Computed values

According to r2SCAN+rVV10, layered hexagonal (held flat) AlN with Ca on 16.7% of the cation sites and Hf on 16.7% of the cation sites (clamped to the wurtzite phase's (0001) plane at +3% biaxial strain, one quasi-random Al32Ca8Hf8N48 cell) (remark: not checked against measurements) has an energy difference from the wurtzite film, E − E_film(wurtzite) of 149.0 meV per formula unit. According to DFT (PBEsol), planar-constrained hexagonal h-AlN with 8.33% of the cations replaced by Mg and 8.33% by Si (0% biaxial strain relative to the wurtzite phase's (0001) plane, one Al₄₀Mg₄Si₄N₄₈ SQS cell) (remark: not checked against measurements) has an energy difference from the wurtzite film, E − E_film(wurtzite) of 382.4 meV per formula unit. According to DFT-LDA, planar-constrained hexagonal h-AlN with 16.7% of the cations replaced by Ca and 16.7% by Ti (0% biaxial strain relative to the wurtzite phase's (0001) plane, one Al₃₂Ca₈Ti₈N₄₈ SQS cell) (remark: not checked against measurements) has an energy difference from the wurtzite film, E − E_film(wurtzite) of 285.4 meV per formula unit. At the DFT-LDA level, planar-constrained hexagonal h-GaN with 8.33% of the cations replaced by Zn and 8.33% by Zr (+2% biaxial strain relative to the wurtzite phase's (0001) plane, one Ga₄₀Zn₄Zr₄N₄₈ SQS cell) (remark: not checked against measurements) shows an energy difference from the wurtzite film, E − E_film(wurtzite) of 352.4 meV per formula unit. According to DFT-LDA, Ca-doped layered hexagonal ZnO (8.33% of cation sites, layers held flat) (+3% biaxial strain relative to the wurtzite phase's (0001) plane, one Zn₄₄Ca₄O₄₈ SQS cell) (remark: not checked against measurements) has an energy difference from the wurtzite film, E − E_film(wurtzite) of 104.2 meV per formula unit. According to HSE06 on r2SCAN+rVV10 geometries, planar-constrained hexagonal h-GaN with 8.33% of the cations replaced by Zn and 8.33% by Si (+2% biaxial strain relative to the wurtzite phase's (0001) plane, one Ga₄₀Zn₄Si₄N₄₈ SQS cell) (remark: not checked against measurements) has an energy difference from the wurtzite film, E − E_film(wurtzite) of 468.5 meV per formula unit. According to HSE06 on r2SCAN+rVV10 geometries, In-doped layered hexagonal GaN (8.33% of cation sites, layers held flat) (-1% biaxial strain relative to the wurtzite phase's (0001) plane, one Ga₄₄In₄N₄₈ SQS cell) (remark: not checked against measurements) has an energy difference from the wurtzite film, E − E_film(wurtzite) of 614.1 meV per formula unit. According to HSE06 on r2SCAN+rVV10 geometries, layered hexagonal Al₀.₇₅Sc₀.₂₅N with Hf donors on 6.25% of the cation sublattice and compensating metal-site vacancies on 2.08% of it, flat layers imposed (-3% biaxial strain relative to the wurtzite phase's (0001) plane, one Al₃₂Sc₁₂Hf₃N₄₈ SQS cell) (remark: not checked against measurements) has an energy difference from the wurtzite film, E − E_film(wurtzite) of 385.0 meV per formula unit. At the DFT-LDA level, planar-constrained hexagonal h-AlN with 8.33% of the cations replaced by Mg and 8.33% by Zr (+3% biaxial strain relative to the wurtzite phase's (0001) plane, one Al₄₀Mg₄Zr₄N₄₈ SQS cell) (remark: not checked against measurements) shows an energy difference from the wurtzite film, E − E_film(wurtzite) of 103.5 meV per formula unit.